Simulation summary

Compound	Case	Method	Remark	Result
TiN/o-Hf0.5Zr0.5O2/TiN stack in short circuit ((001)-oriented Pca2_1 film, Ti-terminated (111) electrodes)	8 cation planes thick, ordered alloy, rock-salt TiN strained to fit the film, abrupt single-domain model, polarization counted from cubic fluorite, polarized from bottom to top, with one O vacancy between cation planes 5 and 6 from the bottom, on a site that is threefold in the bulk, one per 79 Å², neutral cell, planes counted from the interface that the polarization points away from	r2SCAN+rVV10	not checked against measurements; the film became distorted at an interface	DOS at the Fermi level in cation layer 7 0.062 per eV per cation; DOS at the Fermi level in cation layer 8 0.32 per eV per cation
parallel-plate capacitor of wurtzite-type Al0.67Sc0.33N(0001) with both Pt(111) plates grounded	8 cation planes thick, ordered alloy with zigzag chains of the rarer cation, fcc Pt strained to fit the film, abrupt single-domain model, with Nb in place of the metal of the electrode's first plane at its top interface, polarized toward the top interface, planes counted from the interface that the polarization points away from	r2SCAN+rVV10	not checked against measurements; an electrode reconstructed	DOS at the Fermi level in cation layer 7 0.0071 per eV per cation; DOS at the Fermi level in cation layer 8 0.025 per eV per cation
parallel-plate capacitor of wurtzite-type GaN(0001) with both V(110) plates grounded	8 cation planes thick, bcc V strained to fit the film, single domain, planes counted from the interface that the polarization points away from	r2SCAN+rVV10	not checked against measurements; an interface reacted	DOS at the Fermi level in cation layer 7 0.037 per eV per cation; DOS at the Fermi level in cation layer 8 0.089 per eV per cation
wurtzite Al0.75Y0.25N(0001) film sandwiched between Hf-terminated HfN(111) electrodes under short-circuit conditions	8-cation-plane alloy film, zigzag-chain minority-cation order, HfN (rock salt) strained to match, abrupt contacts, single-domain state, planes indexed from the contact P points away from	r2SCAN+rVV10	not checked against measurements	DOS at the Fermi level in cation layer 7 0.0083 per eV per cation; DOS at the Fermi level in cation layer 8 0.062 per eV per cation
parallel-plate capacitor of wurtzite-type AlN(0001) with both Al(111) plates grounded	8 cation planes thick, fcc Al strained to fit the film, abrupt single-domain model, polarized from bottom to top, with one N vacancy in the layer of cation plane 5 from the bottom, one per 58 Å², neutral cell, planes counted from the interface that the polarization points away from	r2SCAN+rVV10	not checked against measurements; an electrode reconstructed	DOS at the Fermi level in cation layer 7 0.0044 per eV per cation; DOS at the Fermi level in cation layer 8 0.036 per eV per cation
parallel-plate capacitor of wurtzite-type AlN(0001) with both Pt(111) plates grounded	8 cation planes thick, fcc Pt strained to fit the film, abrupt single-domain model, with 1/3 N removed and 1/3 O added for each outermost cation at its top interface, polarized away from the top interface, planes counted from the interface that the polarization points away from	r2SCAN+rVV10	not checked against measurements; an electrode reconstructed	DOS at the Fermi level in cation layer 7 0.0049 per eV per cation; DOS at the Fermi level in cation layer 8 0.010 per eV per cation
wurtzite Zn0.67Mg0.33O(0001) film sandwiched between N-terminated HfN(111) electrodes under short-circuit conditions	8-cation-plane alloy film, zigzag-chain minority-cation order, HfN (rock salt) strained to match, abrupt contacts, single-domain state, planes indexed from the contact P points away from	r2SCAN+rVV10	not checked against measurements; an electrode reconstructed	DOS at the Fermi level in cation layer 7 0.00025 per eV per cation; DOS at the Fermi level in cation layer 8 0.0019 per eV per cation
wurtzite Al0.67Sc0.33N(0001) film sandwiched between Ti-terminated TiN(111) electrodes under short-circuit conditions	8 cation planes thick, ordered alloy with zigzag chains of the rarer cation, rock-salt TiN strained to fit the film, abrupt single-domain model, with Mo in place of the metal of the electrode's first plane at its top interface, polarized away from the top interface, planes counted from the interface that the polarization points away from	r2SCAN+rVV10	not checked against measurements; the electrode is strained by up to 5.6%; an electrode reconstructed	DOS at the Fermi level in cation layer 7 0.0080 per eV per cation; DOS at the Fermi level in cation layer 8 0.038 per eV per cation
a shorted capacitor of tetragonal (P4mm) PbZr0.5Ti0.5O3 (001) between Rh(001) electrodes	17 cation planes thick, ending in PbO, ordered alloy, fcc Rh strained to fit the film, single domain, planes counted from the interface that the polarization points away from	r2SCAN+rVV10	not checked against measurements; the electrode is strained by up to 6.0%; an interface reacted	DOS at the Fermi level in cation layer 7 7e-06 per eV per cation; DOS at the Fermi level in cation layer 8 8.1e-07 per eV per cation; DOS at the Fermi level in cation layer 9 6.5e-07 per eV per cation; DOS at the Fermi level in cation layer 10 1.2e-06 per eV per cation; DOS at the Fermi level in cation layer 11 1.9e-06 per eV per cation; DOS at the Fermi level in cation layer 12 2.2e-05 per eV per cation
wurtzite Al0.67Sc0.33N(0001) capacitor with Ru(0001) electrodes under short-circuit boundary conditions	8 cation planes thick, ordered alloy with zigzag chains of the rarer cation, hcp Ru strained to fit the film, abrupt single-domain model, polarized from bottom to top, with one N moved from the film's outermost layer into the electrode at the bottom interface, one per 83 Å², neutral cell, planes counted from the interface that the polarization points away from	r2SCAN+rVV10	not checked against measurements	DOS at the Fermi level in cation layer 7 0.014 per eV per cation; DOS at the Fermi level in cation layer 8 0.052 per eV per cation
parallel-plate capacitor of wurtzite-type AlN(0001) with both W(110) plates grounded	8 cation planes thick, bcc W strained to fit the film, abrupt single-domain model, polarized from bottom to top, with one N vacancy in the layer of cation plane 7 from the bottom, one per 42 Å², neutral cell, planes counted from the interface that the polarization points away from	r2SCAN+rVV10	not checked against measurements	DOS at the Fermi level in cation layer 7 0.0061 per eV per cation; DOS at the Fermi level in cation layer 8 0.021 per eV per cation